First-principles data

| compound | symmetry | system | functional | result |
|---|---|---|---|---|
| monoclinic Ti₃MoSi₂C₆ | C2 | +1% biaxial strain parallel to (001) | PBEsol | average DOS within approximately ±0.4 eV of the Fermi level 0.456 states/eV per atom; energy relative to the unstrained structure 1.480 meV atom⁻¹; average in-plane stress (tensile positive) 1.903 GPa |
| InAlSb2 | P3m1 | +1.5% uniaxial strain along [11-20] | PET-MAD-S 1.6 (machine-learned potential) | energy relative to the unstrained structure 1.427 meV atom⁻¹; tension-positive uniaxial stress 0.966 GPa |
| CoCuAl2 | R3m | - | PBE | lattice parameter along the a axis 2.748 angstrom; unit cell dimension c 24.70 angstrom; theoretical density 5.444 g/cm³; average nearest-neighbour interatomic distance 2.499 angstrom; smallest first-neighbour distance of aluminum 2.438 angstrom; longest Al–neighbour distance in the first coordination sphere 2.844 angstrom |
| PbCl2 | - | sheet, +1.5% biaxial strain in its plane | PBEsol | energy relative to the unstrained structure 1.240 meV atom⁻¹; average in-plane stress σ_2D (+ tensile, − compressive) 0.309 N/m |